DFT results

1. MnSn4Te2Se3 (space group No. 8): DFT-HSE06 (remark: doubtful: it includes the strain energy of another functional's geometry) alloy formation enthalpy from the I4 parent compounds MnSn4Te5 and MnSn4Se5 18.59 meV/atom